DFT results

Within optB88-vdW, a neutral vacancy on the Al sublattice (V$_{Al}$) (7-fold site) in SrCu$_2$Al$_3$ (No. 63) (relative to the pure elements, supercell of 24 atoms) (remark: doubtful: it includes the strain energy of another functional's geometry) is found to have a formation energy of 1.54 eV.
S incorporated on the C sublattice (S$_{C}$) (next to 6 Zr) in Al$_4$Zr$_2$C$_5$ (No. 12) (1 of 15 replaced) was studied in r2SCAN meta-GGA, where its density of states within about 0.4 eV of the Fermi level equals 0.135 states/eV per atom.
Within HSE06 hybrid DFT, the (11$\bar{2}$0) facet of MgLa$_2$NbO$_6$ (No. 148) (film 8.6 angstroms in thickness) (remark: doubtful: it includes the strain energy of another functional's geometry) is found to have a surface energy of 0.86 J/m2.
Ge incorporated on the Sb sublattice (Ge$_{Sb}$) in ordered GaAs$_{0.6}$Sb$_{0.4}$ (No. 8) (1 of 6 replaced) was studied in vdW-DF2 (remark: doubtful: it includes the strain energy of another functional's geometry), where its substitution energy equals 0.34 eV.
Cs$_2$SeO$_3$ (No. 164) was studied in HSE06 hybrid DFT (remark: doubtful), where its electron effective mass equals 1.33 m_e.
Within PBEsol+DMFT, TiNi$_2$Te$_3$ (No. 11) is found to have a largest lasting moment of a d shell in the paramagnet of 0.194 μB and a largest instantaneous moment of a d shell of 1.605 μB.
The (11$\bar{2}$0) facet of BaPdAs (No. 187) (film 10.8 angstroms in thickness) was studied in rev-vdW-DF2, where its surface energy equals 0.91 J/m2.
Within HSE06 hybrid DFT, Sb incorporated on the Te sublattice (Sb$_{Te}$) (site 3 of 4) in Hg$_3$SeTe$_2$ (No. 156) (1 of 16 replaced) (remark: doubtful) is found to have a net spin moment of the cell of 0.000 μB and a largest spin moment on one atom of 0.000 μB.
Within r2SCAN meta-GGA, a neutral Pd vacancy (site 5 of 7) in Pd13In3 (Amm2) (32-atom cell) is found to have a density of states within about 0.4 eV of the Fermi level of 0.741 states/eV per atom.
Within PET-MAD-S 1.6+D3(BJ) (machine-learned potential), Sc$_2$CF$_2$ MXene (No. 164) is found to have a volume of 12.4 Å³/atom.
Cd$_3$SSe$_2$ (No. 9) was studied in HSE06 hybrid DFT, where its computed band gap equals 1.69 eV.
The (100) facet of FrGaS$_2$ (No. 15) (film 10.3 angstroms in thickness) was studied in PET-MAD-S 1.6+D3(BJ) (machine-learned potential), where its surface energy equals 0.29 J/m2.